First-principles data

Formula	Symmetry	Case	Functional	Remark	Result
slab model of the monoclinic HfO₂ (-111) surface (P21/c, free-standing, 6 cation layers)	-	bare, doped with 2 Nd for Hf and 1 O vacancy per 44 Å² cell, dopants in the second cation layer	PBEsol on r²SCAN+rVV10 geometries	not checked against measurements; includes a move of the O vacancy to the surface	E_sol, Nd from hexagonal Nd₂O₃, monoclinic HfO₂ given off 0.459 eV per Nd; change in vacuum-level discontinuity on dopant incorporation (surface near the dopants minus remote surface) -0.12 eV
Si-N bond scission by aqueous H₃PO₄ in Si(NH₂)₂(OH)-NHSiH₃ (a model cluster for Si3N4)	-	1 further explicit water, etchant at 1 mol/L, associative path	ωB97M-V/SMD//B3LYP-D4	this method missed its lab check; the vibrations don't confirm a saddle	Gibbs free energy of the first transition state (Si-O bond formation and H transfer) relative to the separated reactants at 25 °C 4.6 kJ mol⁻¹
IrSi	Pnma	dissolved Sn, rich limits set by the pure elements or spontaneous vacancies, ignoring other compounds	RPBE on r²SCAN geometries	not checked against measurements	equilibrium activation energy for diffusion by the interstitial mechanism, relative to its most stable site (Ir-rich limit) 4.75 eV; equilibrium activation energy for diffusion by the interstitial mechanism, relative to its most stable site (Si-rich limit) 4.06 eV
alpha-quartz SiO₂	-	P–Sn defect pair (P_{Si}–Sn_{Si}), net spin 0 μB at charge +1 and 1 μB at charge 0	DD-r²SCAN	such values missed their lab check	E_rel (q = +1, from the q = 0 geometry) 2.37 eV; E_rel (q = 0, from the q = +1 geometry) 2.03 eV
AlAs	-	Cr dopant on an Al site (Cr_{Al}), net spin 3 μB at charge 0 and 4 μB at charge -1	HSE06	-	transition level ε(0/-1) measured from the VBM 0.99 eV; transition level ε(0/-1) measured down from the CBM 1.10 eV
a-GaZnO (Ga:Zn = 1:1)	-	O atom (bonded to 2 Ga and 2 Zn; 2.67 Å from the defect) at interstitial H (charge -1; as H on metal; nearest metals Zn at 1.6 Å, Zn at 1.6 Å, Ga at 2.7 Å, Ga at 3.0 Å and Ga at 3.4 Å)	r2SCAN	such values missed their lab check; a learned potential made the glass; usually not the lowest form at this charge; includes a lasting rearrangement of the glass	¹⁷O C_Q -2.50 MHz; EFG asymmetry parameter η 0.34
reaction Si2Cl6* → 2 SiCl3* on Co/Si-terminated CoSi(100) precovered with 13.7 Si per nm²	-	1.17 nm² cell	harmonic transition-state theory on optB88-vdW//rev-vdW-DF2	the same calculation in rev-vdW-DF2 missed its lab check on clean surfaces' barriers; the barrier may be too low, as DFT didn't follow the whole path; DFT didn't follow the whole path; may be too fast, as any rise to the separated fragments isn't counted	log10 k_f(200 °C) in s⁻¹ 7.1; log10 k_f(300 °C) in s⁻¹ 8.1; log10 k_f(400 °C) in s⁻¹ 8.7; reactive sticking coefficient at 300 °C (log10) -2.4
2H-WSe₂	-	Sc dopant on a W site (Sc_{W}), with the pure elements as reservoirs	HSE06	a hybrid suits this metal reservoir poorly; not checked against measurements	formation energy in the -1 charge state with the Fermi level at the valence band maximum -0.09 eV
aqueous In(OH)₂(H₂O)-NHIn(OH)₂(H₂O) + H₃PO₄ reaction (In–N cleavage, InN cluster model)	-	3 further explicit waters, etchant at 1 mol/L, a path on which the metal first binds the new group	ωB97M-V/C-PCM//B3LYP-D4	this method missed its lab check; includes the metal's uptake of water; the metal may hold too few waters; forms with a further bridge, which can be much lower, were left out	Gibbs energy change ΔG for forming the prereaction complex from the separated reactants at 25 °C -83.9 kJ mol⁻¹; Gibbs energy of activation Δ‡G for TS1 measured from the isolated reactants (formation of the In-O bond, 25 °C) -84.4 kJ mol⁻¹; G(intermediate) − G(separated reactants) at 25 °C (bond intact, new non-aqua ligand on the metal) -127.3 kJ mol⁻¹; free-energy change from the separated reactants to the second transition state (In–N bond scission accompanied by hydrogen transfer) at 25 °C -44.5 kJ mol⁻¹; product-complex free energy at 25 °C, referenced to the free reactants -141.2 kJ mol⁻¹
hexagonal BN	No. 194	layered hexagonal structure, in tension along [2-1-10], other stresses relaxed	r²SCAN+rVV10	not checked against measurements; approximate; only a few wavevectors were tested	true stress at the onset of the first instability (elastic) 108.9 GPa; tensile ε_eng at instability onset 22.8 %
transition state of the gas-phase abstraction Co(tmeda)Cl2 + OH → Co(CH3N(CH2)CH2CH2N(CH3)CH3)Cl2 + H2O	-	triplet path; tmeda: tetramethylethylenediamine	ωB97X-D3(BJ)	spin-contaminated	imaginary frequency ν‡ (absolute value) 795 cm-1; bond length d_Co–O of the additional bond between the two reacting species 1.88 Å; Co–O Mayer BO (additional inter-reactant bond) 0.65; sum of Hirshfeld charges on the atoms of the first reactant 0.12 e; net spin population on the first reactant fragment 2.20
Ir(100) without adsorbates	-	recoil ejection of Ir from the surface, kick along the outward normal to the Ir atom, which has 8 Ir-Ir bonds to the surface and is outermost, 1.18 nm² cell at 0 K, one trajectory after a recoil of 9.032 eV	r²SCAN molecular dynamics	-	iridium height increase Δh at 17.32 fs 0.51 Å; iridium height increase Δh at 37.23 fs 1.04 Å; iridium height increase Δh at 59.12 fs 1.58 Å; iridium height increase Δh at 79.94 fs 2.02 Å; iridium height increase Δh at 109.92 fs 2.55 Å; iridium height increase Δh at 145.58 fs 3.05 Å
RhCl(CO)₂ on Al/Rh-terminated RhAl(110) with 5.9 preadsorbed CH₃ per nm²	-	1.01 nm² cell	optB88-vdW//rev-vdW-DF2	the same calculation in rev-vdW-DF2 missed its lab check on clean surfaces; it may split as it lands	adsorption energy (negative values indicate binding) -2.66 eV
vitreous CaMgSi₂O₆	-	reaction Si-O + NH3 → Si-NH2 + H-O of one molecule with one Si-O bond, at one 1.68 Å bond picked as typical, with the attacked Si bonded to 4 O, and the leaving O to 2 Si and 1 Ca at angles of 89° and 124° to the bond	r²SCAN+rVV10	barely checked against measurements; a learned potential made the glass; other bonds change too; probably about 0.2 eV too low, to judge by coupled cluster on molecules; the search is unsure in glasses with a metal; the highest of 2 saddles; includes a lasting rearrangement of the glass	reaction barrier measured from the free molecule and the empty glass 1.98 eV
alpha-Al2O3	R-3c	Hf on Al's site next to interstitial O, charge -1, atom: O with 2 Al at 1.79 to 1.83 Å, 1 Hf at 1.99 Å and 2 O at 2.16 to 2.21 Å, 2.0 Å from the defect	HSE06 ΔSCF on r²SCAN geometries	such values missed their lab check	O 1s binding energy shift with respect to the pristine bulk -1.93 eV
substitutional Co replacing one N atom at a depth of 2.1 Å beneath the TiN(100) surface	-	-	BEEF-vdW on rescaled rev-vdW-DF2 geometries	the same calculation in rev-vdW-DF2 missed its lab check on pure metals; a lower state may have been missed; a lower magnetic state may have been missed; reference state: a lower magnetic state may have been missed	ΔE_seg (this site minus the equivalent site at 4.3 Å depth) -0.04 eV